Calculated properties

Zr$_2$Ir (I4/mcm, #140) / r2SCAN / shear elastic modulus: 34 GPa / tensile modulus: 93 GPa
BaNbO$_2$N (P4mm, #99) / HSE06 / calculated E$_g$^dir: 3.36 eV / ρ$_{calc}$: 6.26 g/cm3 / formation energy ΔE$_{cp}$ relative to the most competing phases: 20 meV per atom
Ti3AlN (Pm-3m) / r2SCAN / ρ$_{calc}$: 4.41 g/cm3 / cohesive energy E$_c$: 5.52 eV atom⁻¹ / DOS(E$_F$): 0.776 per eV per atom
CsVWO$_6$ (Cc, #9), no spin / r2SCAN / formation energy per atom: -2.5 eV atom⁻¹
ScOF (R$\bar{3}$m, #166) / HSE06 / calculated bandgap: 6.2 eV
Be$_3$AlPSe$_3$ (Pmn2$_1$, #31) / HSE06 / total magnetic moment per atom: 0.0 μB per atom
MgGa$_2$S$_4$ (R$\bar{3}$m, #166), (0001) facet / r2SCAN+rVV10 / γ$_{surf}$: 0.1 J/m2
InBi (P6$_3$/mmc, #194) / r2SCAN / total magnetic moment per atom: 0.0 μB per atom
PdAl$_2$O$_4$ (I$\bar{4}$2d, #122) / r2SCAN / calculated bandgap: 1.2 eV
BaMg2Ga2N4 (P4/m) / r2SCAN / volume per atom: 13 Å³ per atom
Ti4Nb4C5N3 (R-3m) / r2SCAN / total magnetic moment per atom: 0.0 μB per atom
orthorhombic perovskite CdSnO$_3$, temperature: 300, bands: hse06, carriers: electrons, doping: 19 / r2SCAN's bands fitted to HSE06's (with spin-orbit coupling) / HSE06+SOC band gap of the bands used: 2.57 eV
TiSn2GeO6 (R3m) / r2SCAN / ρ$_{calc}$: 6.29 g/cm3 / formation energy ΔE$_{cp}$ relative to the most competing phases: 198 meV per atom / cohesive energy E$_c$: 5.13 eV atom⁻¹
ZnRuO$_4$ (P2/c, #13), (010) facet / r2SCAN / γ$_{surf}$: 0.6 J/m2
calcium-ferrite-type CaGa$_2$O$_4$, carriers: electrons / HSE06 / minimum vertical separation between the two lowest conduction bands near the CBM (HSE06): 1.36 eV / minimum direct CB1–CB2 splitting near the CBM (HSE06, up to 5 eV): 1.36 eV
BaPt$_3$Zn$_2$ (Cmcm, #63), (110) facet / r2SCAN+rVV10 / γ$_{surf}$: 1.1 J/m2
Mg$_2$HgZn$_2$Se$_5$ (I$\bar{4}$m2, #119) / HSE06 / calculated bandgap: 1.9 eV
Mg$_5$SiAs$_2$ (R$\bar{3}$m, #166), (0001) facet / r2SCAN / γ$_{surf}$: 0.5 J/m2
Pb$_3$Mn$_2$V$_2$SiO$_{12}$ (I4$_1$/acd, #142) / r2SCAN+U (remark: the magnetic order is undecided) / total magnetic moment per atom: 0.5 μB per atom
Ba$_2$AgBi (Fm$\bar{3}$m, #225) / r2SCAN / total magnetic moment per atom: 0.0 μB per atom
HgMo$_3$Se$_6$ (C2/m, #12) / r2SCAN+rVV10 / formation energy per atom: -0.7 eV atom⁻¹
Li$_6$RhH$_8$ (Fm$\bar{3}$m, #225) / r2SCAN / ρ$_{calc}$: 1.97 g/cm3 / formation energy ΔE$_{cp}$ relative to the most competing phases: 14 meV per atom / cohesive energy E$_c$: 2.70 eV atom⁻¹ / DOS(E$_F$): 0.09 per eV per atom
LiAl2TaO6 (R3), temperature: 300, grain: 20 / Boltzmann equation in PET-MAD, on a structure that the potential relaxed and DFT didn't / coherence (tunnelling) conductivity normalised to total κ$_L$ at 300 K (BTE, MLIP force constants): 7.19 % / relative contribution of four-phonon processes to the scattering of heat-carrying modes at 300 K, from the Boltzmann transport equation with a machine-learned potential: 3.3 % / phonon MFP at 50% of cumulative κ$_L$ at 300 K from the Boltzmann transport equation with an MLIP: 27.6 nm / aa component of the lattice thermal conductivity tensor at 300 K (phonon Boltzmann equation, ML interatomic potential): 6.95 W/mK / BTE-calculated LTC along the b axis at 300 K using a machine-learning force field (MLFF): 6.95 W/mK / phonon thermal conductivity along the c axis at 300 K from the BTE with an ML potential: 6.40 W/mK
Pt$_2$GaAl$_2$Ge (Pnma, #62) / r2SCAN / plasma frequency anisotropy ω$_p$,mid/ω$_p$,max along the principal axes: 0.89 / fraction of incident solar radiation absorbed by a flat surface: 27 % / visible light transmittance of a film 10 nm thick: 56 % / −Re(ε)/Im(ε) at a wavelength of 800 nm: 2.80 / reflectivity at 800 nm: 88 % / reflectance contrast between polarisations at 800 nm: 1 points
K$_6$NaMg$_7$H$_8$F$_{13}$ (Pmm2, #25) / r2SCAN (remark: or more) / electron effective mass in the heaviest direction: 50 m₀ / effective hole mass m$_h$* along the direction of largest mass: 50 m₀
Sc$_7$S$_8$ (Fm$\bar{3}$m, #225), spin-orbit: if heavy / r2SCAN with the coupling to phonons / linear specific heat coefficient γ$_{el}$ (r2SCAN, incl. any SOC correction): 18.93 mJ/(mol K²)
Sc$_2$Tc$_3$Ni (P6$_3$/mmc, #194) / r2SCAN / formation energy per atom: -0.4 eV atom⁻¹
Ba3Al4O9 (P-1), temperature: 300 / r2SCAN / largest principal value of the lattice thermal conductivity tensor at 300 K calculated with the r²SCAN functional: 3.01 W/mK / Tr(κ$_L$)/3 of the isotopically pure material at 300 K (BTE, r2SCAN functional): 2.62 W/mK / proportion of heat-carrying phonon scattering due to four-phonon interactions in an r2SCAN BTE calculation at 300 K: 9.4 % / phonon mean free path at 50% cumulative lattice thermal conductivity at 300 K (BTE, r2SCAN): 45.8 nm / κ$_L$ along a at 300 K (BTE, r2SCAN): 2.32 W/mK / b-axis lattice thermal conductivity at 300 K from the Boltzmann transport equation with r2SCAN: 2.60 W/mK
CdI (R-3m), bands: hse06, direction: fastest, kelvin: 300, field: 100, length: 50 / ensemble Monte Carlo (on r2SCAN's valleys corrected by HSE06) / maximum electron drift velocity: 0.57 10⁷ cm/s / applied field needed to bring electrons to 90% of their highest drift velocity: 26 kV/cm / electron peak-velocity field: 36 kV/cm / drop in electron drift velocity from its peak to its value at twice the peak field: 24 % / v$_{drift}$ (electrons, F = 100 kV/cm): 0.36 10⁷ cm/s / average energy per electron in an electric field of 100 kV/cm: 0.412 eV
CdGaAsS (Pmm2, #25), carriers: holes / HSE06 (remark: or more) / largest eigenvalue of the HSE06 hole effective mass tensor: 50 m₀
Co$_{11}$Si$_{28}$ (R$\bar{3}$m, #166) / r2SCAN / volume per atom: 14 Å³ per atom
GaZr$_2$SbO$_8$ (Immm, #71) / HSE06 / calculated bandgap: 3.6 eV